With binary-encounter-Bethe (BEB) theory on G0W0 levels//ωB97X-D3(BJ), we obtain for gaseous RhF(CO)2 (name: dicarbonylfluororhodium) (remark: not checked against measurements) a total electron-impact ionization cross section at 70 eV of 12.4 Å², a total electron-impact ionization cross section at 100 eV of 12.7 Å², a total electron-impact ionization cross section at 200 eV of 11.0 Å², a total electron-impact ionization cross section at 500 eV of 6.96 Å² and a total electron-impact ionization cross section at 1000 eV of 4.35 Å².
With r²SCAN+rVV10, we obtain for GeH4 adsorbed on a bare GaAs(110) slab (coverage 0.74 per nm², intact) a net Bader charge on the adsorbate of 0.02 e and a vacuum level shift on adsorption of -0.30 eV.